Computed values

We ran transition-state theory on ωB97M-V//r2SCAN+rVV10 on the reaction SnCl4 → SnCl3* + Cl* (opening one of the surface's Si-O bonds) on SiO2 (amorphous, dried, strained exposed Si, 1.4 free OH/nm²) (1.45 nm² cell, gas at 10 Pa) (remark: r2SCAN+rVV10 missed its lab check on sticking probabilities; an unconfirmed saddle; one patch of a glass that a learned potential made; the slab has a lower form; with estimated vibrations) and found that its Ea(from adsorbed state, 250 °C) in the Arrhenius rate law is 0.65 eV, its log10 of the surface reaction rate constant relative to the adsorbed state, k in s⁻¹, T = 250 °C is 6.9, its log10(k_−1/s⁻¹) for the reverse step at 250 °C is -8.3 and its log10 of the reactive sticking probability at 250 °C is -2.4. When the reaction O-H* + Ru(EtCp)2 → O-Ru(EtCp)* + EtCpH (Ru(EtCp)2 = bis(ethylcyclopentadienyl)ruthenium) on β-Si3N4(0001) with 6.0 OH and 6.0 NH per nm² (1.50 nm² cell, gas at 10 Pa) is calculated with transition-state theory on optB88-vdW//r2SCAN+rVV10 (remark: r2SCAN+rVV10 missed its lab check on sticking probabilities; the slab has a lower form), the Ea(from adsorbed state, 250 °C) in the Arrhenius rate law is 1.54 eV, the log10 of the surface reaction rate constant relative to the adsorbed state, k in s⁻¹, T = 250 °C is -2.2, the log10(k_−1/s⁻¹) for the reverse step at 250 °C is 11.8 and the log10 of the reactive sticking probability at 250 °C is -15.2. When the reaction C6H17N2Si* + NH3 → SiMe2(NMe2)2 + NH2* at a full inhibitor layer of bis(dimethylamino)dimethylsilane (bound by SiMe2(NMe2)2 → SiC6H17N2* + ½ H2; 1.9 per nm²) on bare Ru(0001) surface (1.57 nm² cell, gas at 10 Pa) is calculated with transition-state theory on optB88-vdW//r2SCAN+rVV10 (remark: r2SCAN+rVV10 missed its lab check on layers' densities and losses; the reference surface relaxed to a lower form), the Ea(from adsorbed state, 250 °C) in the Arrhenius rate law is 0.97 eV, the log10 of the surface reaction rate constant relative to the adsorbed state, k in s⁻¹, T = 250 °C is 3.7, the log10(k_−1/s⁻¹) for the reverse step at 250 °C is 3.9, the Arrhenius-form activation energy for release of the gaseous product from the surface at 250 °C is 0.99 eV, the log10 of the rate coefficient for desorption of the gaseous product in s⁻¹ at 250 °C is 11.7 and the log10 of the reactive sticking probability at 250 °C is -9.4. We ran transition-state theory on r2SCAN+rVV10 on the reaction Ru(tmm)(CO)3 → Ru(tmm)(CO)2* + CO* (Ru(tmm)(CO)3 = tricarbonyl(trimethylenemethane)ruthenium) at a full inhibitor layer of pivalic acid (bound by tBuCOOH → C5H9O2* + ½ H2; 3.9 per nm²) on clean TiN(100) (1.78 nm² cell, gas at 10 Pa) (remark: not checked against measurements; from a constrained structure, not a true saddle; its electronic state is in doubt; the reference layer relaxed to a lower form; with estimated vibrations) and found that its Ea(from adsorbed state, 250 °C) in the Arrhenius rate law is 5.75 eV, its log10(A / s⁻¹) for the reaction from the adsorbed state at 250 °C is 11.3 and its log10 of the surface reaction rate constant relative to the adsorbed state, k in s⁻¹, T = 250 °C is -44.1.